First-principles data

With PET-MAD (a learned potential), we obtain for oxygen adsorbed on a single atomic layer of platinum on iridium (111) after a dose of 1000 langmuir of O2 at 400 kelvin a differential E_ads(O) at final coverage of -1.02 eV and an average adsorption energy per O atom of -1.37 eV. With BEEF-vdW (VASP), we obtain for oxygen adsorbed on a single atomic layer of platinum on ruthenium (0001) after a dose of 1000 langmuir of O2 at 250 kelvin a differential E_ads(O) at final coverage of -0.305 eV and an average adsorption energy per O atom of -0.247 eV. Calculations on atomic oxygen on the Pt(111) surface following a 30 L O2 exposure at 700 K with BEEF-vdW (VASP) yield a differential E_ads(O) at final coverage of -0.955 eV and an average adsorption energy per O atom of -0.951 eV. Calculations on oxygen on Ru(0001), after 10 L of O2 at 450 K with PET-MAD (a learned potential) yield a differential E_ads(O) at final coverage of -2.48 eV and an average adsorption energy per O atom of -3.28 eV. With BEEF-vdW (VASP, hop ceiling: 5), we obtain for oxygen on Rh(111), after 5 L of O2 at 300 K a differential E_ads(O) at final coverage of -1.69 eV and an average adsorption energy per O atom of -1.75 eV. With BEEF-vdW (VASP), we obtain for atomic oxygen on the W(110) surface following a 100 L O2 exposure at 300 K a differential E_ads(O) at final coverage of -3.25 eV and an average adsorption energy per O atom of -3.69 eV. Calculations on atomic oxygen on the Nb(110) surface following a 3 L O2 exposure at 350 K with the mean of r2SCAN and BEEF-vdW yield a differential E_ads(O) at final coverage of -4.75 eV and an average adsorption energy per O atom of -4.79 eV. With BEEF-vdW (VASP), we obtain for oxygen on Zr(0001), after 1 L of O2 at 400 K a differential E_ads(O) at final coverage of -5.77 eV and an average adsorption energy per O atom of -5.75 eV.